The reaction Li(acnac)* → Li vacancy + Li(acnac)(g) (acnac = 4-iminopent-2-en-2-olate) at a top Li atom (originally bonded to 5 F) on LiF(100) surface (1.18 nm² supercell) was studied in r2SCAN+rVV10 (remark: not checked against measurements), where its desorption energy of the etch product equals 2.42 eV.
Within HSE06 on r2SCAN geometries, AlN (P63mc) at a doping level of 1.3×10²¹ cm⁻³ (2.78% substitution of Al by Si) (neutral dopant superlattice, lattice fixed at the undoped r2SCAN value, Cs site, without SOC) (remark: not checked against measurements; another form is close in energy, and other methods may prefer it) is found to have a share of the conduction band edge on Si of 3.4 % and a spin splitting of the conduction band edge (minority minus majority) of -0.107 eV.
The reaction Mn* + 2 Cl* + H(Me2amd)(g) → Mn vacancy + MnCl(Me2amd)(g) + HCl(g) (Me2amd = N,N'-dimethylacetamidinate) at a top Mn atom (originally bonded to 5 Cl) on MnCl₂(101̄4) surface (1.58 nm² supercell) was studied in RPBE//r2SCAN+rVV10 (remark: r2SCAN+rVV10 missed its lab check on which materials etch), where its overall reaction energy per atom removed equals 1.57 eV.
SiH₂Cl₂ adsorbed on Si-terminated tetragonal WSi₂(112) precovered with 4.8 CH₃ per nm² (supercell area of 1.24 nm²) was studied in optB88-vdW//rev-vdW-DF2 (remark: the same calculation in rev-vdW-DF2 missed its lab check on clean surfaces), where its adsorption energy (negative if bound) equals -0.36 eV and its change in adsorption energy from the clean surface (positive if weaker) equals 0.10 eV.
Cr on Ti's site in anatase TiO2 in I41/amd (net spin 2 μB at charge 0 and 3 μB at charge -1) was studied in hybrid DFT (HSE06) (remark: the carrier changes its orbital on the way; the host also self-traps holes; such barriers missed their lab check, and real ones can be far lower), where its Marcus capture barrier (hole capture at charge -1) equals 0.11 eV.
[TaO(C₂O₄)(OH)₃]²⁻(aq) (distorted octahedral, singlet, ligand bound by 2 carboxyl O; ligand, in any protonation state: oxalate) was studied in B3LYP-D4/C-PCM with no outer waters, where its O-H bond length of the most positive H equals 0.968 Å, its zero-point energy equals 175.3 kJ/mol and its coordination number of Ta equals 6.
An O atom (bonded to 2 Si at 1.62 to 1.68 Å with an angle of 118°; 3.1 Å from the defect's centre; 4.0 Å into the amorphous SiO2 from the interface at the Si face (0001) of 4H-SiC) at interstitial H (charge +1; 1.4 Å into the amorphous SiO2 from the interface at the Si face (0001) of 4H-SiC) in a stack of SiO₂ (nitrided) on SiC (4H polytype, polar planes) was studied in r2SCAN ΔSCF on HSE06 geometries (remark: atoms' shifts narrowly missed their lab check; one small model of the interface), where its core-level O 1s binding-energy shift (relative to the mean line inside the amorphous SiO2 without the defect) equals 0.76 eV.
Within DFT (r2SCAN), CuPd in Pm3̄m, no. 221 (tensile axis ∥ [100], all other σij = 0) is found to have a volume change (at 1% tensile strain) of 0.1 % and a volume change (at 2.5% tensile strain) of 0.2 %.
The reaction H* + H* → H2(g) (recombinative desorption) at two top atoms that face each other across a trough (Ga-H and N-H) on otherwise bare GaN(101̄0) (1.32 nm² supercell) was studied in r2SCAN+rVV10, where its Bader charge of the reacting Ga atom at the transition state equals 1.59 e and its Bader charge of the reacting N atom at the transition state equals -1.55 e.
Within LAK on r2SCAN geometries, a Zn atom (bonded to 4 O at 1.92 to 1.97 Å) in a-InGaZnO (In:Ga:Zn = 3:1:1) (quenched structure 5, no defects) (remark: such values missed their lab check; a learned potential made the glass; the sign means little, as η is near 1) is found to have a quadrupole coupling C_Q of ⁶⁷Zn of -7.8 MHz.
A Si dangling bond (backed by three Si, a centre of the Pb family) with added S near the interface of SiO₂ on Si(001), model 3 (at a depth of 0.9 Å in the Si from interface 1) was studied in TASK (remark: one site in one model; one charge is only metastable; a lower structure may be missing; the passivant also bonds to other atoms; its rebonding leaves an atom further out short of a bond; the same calculation in HSE06 missed its lab check), where its transition level above valence band of Si (+1/0) equals -0.09 eV and its transition level above valence band of Si (0/-1) equals 1.06 eV.
Within RPBE at r2SCAN's lattice, Mg_Sc-N_O in C-type Sc₂O₃ (charge state 0, C1 symmetry) is found to have a bond length N-O (at the defect) of 1.561 Å and a mean distance from Mg to 2 O neighbours (for the defect's Mg) of 2.009 Å.
Within r2SCAN+rVV10, the band of the bend of CH bonded to two C and Ru (the 6th highest in wavenumber of 7 such; 3 modes per cell) at the reacting site after the step RuCp2 → Ru(C5H5)* + C5H5* on adsorbate-free Ru(0001) (1.0 nm² surface cell) (remark: such values missed their lab check in r2SCAN+rVV10; the product may have lower forms) is found to have a harmonic wavenumber (intensity-weighted mean) of 878 cm-1 and a harmonic wavenumber with D in place of H of 699 cm-1.
monolayer H-MoTe₂ on a polar α-In₂Se₃-type Ga₂Te₃ monolayer (2×2 on √3×√3 cells, rotated by 30°, the polar layer strained to fit, as the polar layer's dipole switches from away from H-MoTe2 to toward it) was studied in rev-vdW-DF2 (remark: not checked against measurements; rough, as the gap is nearly or fully closed; sensitive to the choice of valence shells), where its change in energy equals 1.60 meV/Å².
The point defect Hg_Ti in antiferrodistortive SrTiO₃ (spin-polarized, total moment 1 μB at charge state -1 and 0 μB at charge state -2) was studied in HISS (remark: one charge is never the lowest (negative U); depends on the cell's size; may include a distortion of the host itself; such values missed their lab check), where its relaxation energy (charge -1, from the geometry of charge -2) equals 1.12 eV, its Huang Rhys factor (charge -1, from the geometry of charge -2) equals 38, its effective phonon energy (charge -1, along the -1/-2 configuration coordinate) equals 24 meV, its relaxation energy (charge -2, from the geometry of charge -1) equals 1.24 eV, its Huang Rhys factor (charge -2, from the geometry of charge -1) equals 41 and its effective phonon energy (charge -2, along the -1/-2 configuration coordinate) equals 24 meV.
Within DD-RSH-CAM, the point defect Pt_Ga in GaAl₇N₈ in Cm, no. 8 (chemically ordered alloy) is found to have a distance from the Pt atom to its nearest neighbour, N (charge 0) of 2.08 Å, a displacement of the Pt atom from the lattice site (charge 0) of 0.02 Å, a distance from the Pt atom to its nearest neighbour, N (charge -1) of 2.11 Å, a displacement of the Pt atom from the lattice site (charge -1) of 0.15 Å, a distance from the Pt atom to its nearest neighbour, N (charge -2) of 2.06 Å and a displacement of the Pt atom from the lattice site (charge -2) of 0.43 Å.
polar orthorhombic (Pca21) HfO₂ with Al on 6.25% of the cation sites and V on 6.25% of the cation sites (zero external stress, single Hf₂₈Al₂V₂O₆₄ SQS cell, concerted ferroelectric switching via tetragonal geometry) was studied in DFT (LDA) (remark: the same calculation in r2SCAN+rVV10 missed its lab check; the tetragonal structure is distorted; real films switch at far lower fields), where its intrinsic coercive field from the path's steepest slope (forward) equals 36.7 MV/cm and its intrinsic coercive field from the path's steepest slope (backward) equals 10.8 MV/cm.
Within DFT (r2SCAN), an O atom (of a hydroxyl; neighbours Ga at 1.96 Å (which has 5 O), Zn at 2.00 Å (4 O); H at 0.976 Å; 0.98 Å from the defect) at interstitial H (charge +1; as a hydroxyl; nearest metals Ga at 2.4 Å, Zn at 2.6 Å, Zn at 2.6 Å, Ga at 2.8 Å and Zn at 3.1 Å) in amorphous In-Ga-Zn oxide (In:Ga:Zn = 1:3:6) (remark: such values missed their lab check; a learned potential made the glass) is found to have a quadrupole coupling C_Q of ¹⁷O of -5.81 MHz and a field-gradient asymmetry η of 0.54.
Within rev-vdW-DF2, the reaction SiHCl3* → SiHCl2* + Cl* on Ru/Si-terminated CsCl-type RuSi(110) precovered with 14.4 Si per nm² (0.97 nm² cell) (remark: this method missed its lab check on clean surfaces' barriers; the surface itself rearranges) is found to have an activation barrier from the adsorbed reactant of 0.74 eV, a reverse activation barrier from the separately adsorbed products of 1.28 eV and an energy of the transition state relative to the gas-phase reactant of 0.32 eV.
Within r2SCAN molecular dynamics, a recoiling Ga atom in GaSb in F-43m (bonded to 4 Sb, 144-atom cell at 0 K, kicked along [1 1 0.17], 28° from pointing at a bonded neighbour, on a line that passes 0.5 Å from the Ga atom 4.3 Å ahead, one trajectory after a recoil of 11.9 eV) is found to have a distance of the struck atom from its site (at 57.33 fs) of 2.09 Å, a distance of the struck atom from its site (at 89.05 fs) of 2.95 Å, a distance of the struck atom from its site (at 132.29 fs) of 3.75 Å, a distance of the struck atom from its site (at 199.79 fs) of 4.29 Å, a distance of the struck atom from its site (at 289.79 fs) of 4.92 Å and a distance of the struck atom from its site (at 439.79 fs) of 5.40 Å.
Within ωB97M-V/C-PCM//B3LYP-D4, the aqueous-phase oxidation of SiH-Si at its Si-Si bond (corner site, H-passivated Si10 cluster, (111) model) by H₂O₂ with HCl (+3 explicit H2O, [preassociated etchant] = 1 M, one-step oxidation) (remark: this method missed its lab check) is found to have a Gibbs energy of the reactant complex relative to the separated reactants (25 °C) of 35.0 kJ/mol, a Gibbs energy of the transition state relative to the separated reactants (2 Si-O bonds form, Si-Si breaks, O-O breaks and 2 H transfers, 25 °C) of 141.5 kJ/mol and a Gibbs energy of the product complex relative to the separated reactants (25 °C) of -441.8 kJ/mol.
H diffusion along the coincidence interface of Ru(0001) with N-terminated wurtzite AlN(000-1) (matched at 4:3 surface cells, rotated by 30°, AlN strained by 0.5% and 0.5%) was studied in DFT-PBEsol (remark: the same calculation in r2SCAN missed its lab check; an idealized interface), where its energy of the substitutional H above the most stable state of H there equals 0.72 eV and its energy of the interstitial H above the most stable state of H there equals 0.00 eV.
Within TASK, In_i point defect near the interface of a-Al₂O₃ on a-InGa₃Zn₂O₈ (1.7 Å inward from interface 1 in amorphous InGa₃Zn₂O₈, bonded to 5 O at q = +3 and to 3 O + 1 Zn at q = +1) (remark: one site in one model; a metastable level in HSE06; includes a wider rearrangement of the stack; not converged with the cell's size; the same calculation in HSE06 missed its lab check) is found to have a transition level above valence band of amorphous InGa3Zn2O8 (+2/+1) of 1.48 eV.
Within r2SCAN with semicore states, an O atom (bonded to 4 Zn at 1.90 to 2.03 Å) in gallium zinc oxide (amorphous, 1 Ga per 2 Zn) (quenched structure 4, no defects) (remark: such values missed their lab check; a learned potential made the glass; the sign means little, as η is near 1) is found to have a quadrupole coupling C_Q of ¹⁷O of -2.19 MHz.
Within DFT (r2SCAN), Hf solute in PtAl₂ in Fm3̄m, no. 225 (chemical-potential range limited by precipitation of the pure elements or by vacancies forming spontaneously, without other compounds as competing phases) (remark: this method missed its lab check) is found to have an equilibrium activation energy of diffusion by Al vacancies, from its most stable site (Pt-rich) of 1.89 eV and an equilibrium activation energy of diffusion by Al vacancies, from its most stable site (Al-rich) of 3.34 eV.
Within HSE06 on r2SCAN+rVV10 geometries, wurtzite Zn₀.₆₇Mg₀.₃₃O in which Li replaces 8.33% of the cations and 4.17% of the O sites are left vacant for charge compensation (fully relaxed, one Zn₂₈Mg₁₆Li₄O₄₆ SQS, uniform switching through the layered hexagonal (P6_3/mmc) structure) (remark: not checked against measurements) is found to have a switching barrier of 53.0 meV per formula unit.
the product complex of the gas-phase protolysis NbF5 + HBr → NbBrF4 + HF (singlet) was studied in ωB97X-D3(BJ), where its Nb-F distance (bond that the reaction breaks) equals 2.39 Å, its Nb-F Mayer bond order (bond that the reaction breaks) equals 0.24, its H-Br distance (bond that the reaction breaks) equals 2.48 Å, its H-Br Mayer bond order (bond that the reaction breaks) equals 0.05, its Nb-Br distance (bond that the reaction forms) equals 2.51 Å and its Nb-Br Mayer bond order (bond that the reaction forms) equals 0.96.
Within transition-state theory on rev-vdW-DF2//r2SCAN+rVV10, the reaction O-SiMe2(OMe)* + H2O → O-SiMe2(OH)* + MeOH (co-reactant's ligand exchange; following O-H* + SiMe2(OMe)2 → O-SiMe2(OMe)* + MeOH; the grafted Si is bonded to one O of the surface) on α-cristobalite SiO₂(101) at a hydroxyl coverage of 4.9 nm⁻² (one OH per silanol Si) (cell area 1.63 nm²) (remark: r2SCAN+rVV10 missed its lab check on barriers; a higher saddle may lie on the way) is found to have a log10 of the rate of crossing the barrier in s⁻¹ (from the gas at 1 Torr, per free site, 100 °C) of -5.7, a log10 of the rate of crossing the barrier in s⁻¹ (from the gas at 1 Torr, per free site, 200 °C) of -4.3, a log10 of the rate of crossing the barrier in s⁻¹ (from the gas at 1 Torr, per free site, 300 °C) of -3.4, a log10 of the rate of crossing the barrier in s⁻¹ (from the gas at 1 Torr, per free site, 400 °C) of -2.7, a log10 of the rate constant of crossing the barrier in s⁻¹ (from the adsorbed state, 100 °C) of -3.8 and a log10 of the rate constant of crossing the barrier in s⁻¹ (from the adsorbed state, 200 °C) of -0.6.
CH₃NCHCCH₂* → CH₂CCHNCH₂* + H* on Al/Cu-terminated θ-CuAl₂(101) was studied in harmonic transition-state theory on RPBE//rev-vdW-DF2, where its log10 of the forward rate constant in s⁻¹ (200 °C) equals -1.2, its log10 of the forward rate constant in s⁻¹ (300 °C) equals 1.2, its log10 of the forward rate constant in s⁻¹ (400 °C) equals 2.9 and its log10 of the backward rate constant in s⁻¹ (300 °C, per site at unit coverages) equals 8.4.
An ordered monolayer of the thiol C4H10S (R-SH → RS* + ½ H2, R = butyl) on bare Mo₂N(001) in its β phase (3.69 molecules/nm², 2 per cell) was studied in rev-vdW-DF2 (remark: not checked against measurements; r2SCAN+rVV10's magnetism here may be an artefact; the uncoated surface has a lower, rebuilt form), where its reaction energy per molecule (from the uncoated surface and the gas, negative if favourable) equals -2.43 eV and its reaction energy per area (from the uncoated surface and the gas, negative if favourable) equals -9.0 eV/nm².
vacant O site near the boundary between non-crystalline La₂O₃ and non-crystalline SiO₂ (at a depth of 2.4 Å in amorphous La₂O₃ from interface 1, 3-fold coordinated by La) was studied in hybrid DFT (HSE06) (remark: one site in one model; the glass itself may hold the carrier; this method missed its lab check), where its transition level above valence band of amorphous La2O3 (+1/0) equals 3.87 eV, its transition level below conduction band of amorphous La2O3 (+1/0) equals 0.85 eV, its transition level above valence band of amorphous SiO2 (+1/0) equals 5.97 eV, its transition level below conduction band of amorphous SiO2 (+1/0) equals 1.50 eV, its transition level above valence band of amorphous La2O3 (0/-1) equals 4.32 eV and its transition level below conduction band of amorphous La2O3 (0/-1) equals 0.40 eV.
N_O-Hᵢ in rock salt MgO (charge +1, spin 1/2, about Cs symmetry, nucleus: O with 6 Mg at 2.07 to 2.16 Å, 2.93 Å from the atom with the most spin, mean of 2 alike) was studied in r2SCAN on HSE06 geometries, where its quadrupole coupling eQVzz/h of ¹⁷O equals -1.30 MHz and its net spin on the atom (in its Voronoi cell) equals 0.071 electrons.